Calculated properties

Within DFT (PBEsol), a ZrGe2O6(10-10) slab [P-31m] (12.7 Å film) is found to have an electron affinity of 4.36 eV.

Within DFT (r2SCAN), SrInAlTe4 [P4/nbm] is found to have a volume of 35.8 Å³/atom.

Within HSEsol, a neutral vacant Br site (VBr) in a sheet of YBr3 (yttrium bromide) (32-atom cell) (remark: doubtful: the cell's symmetry or starting geometry may have kept it from a lower structure) is found to have a calculated widest gap near the Fermi level of 4.672 eV and a largest spin moment on one atom of 0.119 μB.

Within PET-OMat-S (machine-learned potential), V substituting for Zr in Zr2PdAl3 [R-3m] (1 in 8) is found to have a substitution energy of 1.18 eV.